DFT results

According to rev-vdW-DF2, the reaction CH3NH* → CH3N* + H* on Si-terminated tetragonal WSi2(112) (remark: this method missed its lab check; the surface itself rearranges) has a forward activation barrier from the adsorbed reactant of 1.60 eV. According to r²SCAN-D4/SMD//B3LYP-D4, the aqueous cleavage of the Si-O bond of Si(OH)2-O in the ring Si(OH)2O(Si(OH)2O) (a cluster model of strained SiO2) by water (neat H₂O, associative path, 3 added explicit H₂O) (remark: this method missed its lab check; the change with temperature is unreliable) has a base-10 logarithm of the per-bond Eyring rate (s⁻¹) in neat water at 80 °C of 10.2 and a base-10 logarithm of the per-bond Eyring rate (s⁻¹) in neat water at 160 °C of 9.4. According to r²SCAN+rVV10, one N2 molecule in vitreous Si3N4 (site of lowest insertion energy in one supercell, nearest atom of the unperturbed glass 2.43 Å from its center, tightest contact N–Si 2.16 Å, thermal motion neglected) (remark: a learned potential made the glass; for the intact gas, which may also react with the glass) has a rigid-host harmonic ω_max of the guest of 2410 cm⁻¹, a rigid-host harmonic frequency ω of guest mode 2 (in descending order of frequency) of 370 cm⁻¹, a 3rd highest harmonic eigenfrequency of the guest with the glass immobilised of 290 cm⁻¹, a harmonic wavenumber ν̃ of the 4th highest guest mode in a rigid glass matrix of 270 cm⁻¹, a harmonic wavenumber ν̃ of the 5th highest guest mode in a rigid glass matrix of 240 cm⁻¹ and a harmonic wavenumber ν̃ of the 6th highest guest mode in a rigid glass matrix of 200 cm⁻¹. At the scalar-relativistic MP2 level, an isolated pair of neutral Cd and Ba atoms (lowest electronic state found, head-on collision, by centre-of-mass energy) (remark: not checked against measurements) shows a classical turning point at 1000 eV of 0.735 Å. At the ωB97M-V/SMD//B3LYP-D4 level, the aqueous cleavage of the Si-O bond of SiF-O at a corner of the cage Si4O6, whose other corners bear H (a cluster model of SiO2) by HF2⁻ (plus 3 explicit H2O, etchant conc. 1 M, proceeding associatively) (remark: this method missed its lab check) shows a ΔE_elec of the product complex vs. separated reactants of -153.3 kJ/mol. According to GGA-PBEsol, a rutile (110) TiO2/GeO2 SL (2 and 1 cation planes in turn, stress-free, space group Cmmm, the ideal rutile cell's axes a ≤ b) (remark: the same calculation in PBEsol on the r2SCAN+rVV10 structure missed its lab check) has an ε∞,aa of 6.21, an electronic dielectric constant ε∞ along b of 6.21 and an ε^∞_cc of 7.51. According to RPBE ΔSCF on r²SCAN+rVV10 geometries, a C atom (bonded to 3 H and Al; one of 2 alike) of intact adsorbed AlMe2Cl on clean Mo(110) surface (θ = 0.89 nm⁻²) (remark: not checked against measurements; at best metastable, as a reacted form is lower) has a ΔEB(C 1s) relative to C bound to 3 H and Al in gaseous Me2AlCl, after adding the work function Φ of the adsorbate-free surface of -1.92 eV. At the HSE level, interstitial N in alpha-GeTe in R3m (with the pure elements as reservoirs) (remark: a lower state may be missing; not checked against measurements) shows a formation energy for EF in the middle of the band gap of 1.90 eV, a thermodynamically stable charge state at EF = E_VBM + Eg/2 of -1 e, a defect formation energy at the valence band maximum (q = -1) of 2.26 eV and a defect formation energy at the valence band maximum (q = -3) of 3.14 eV.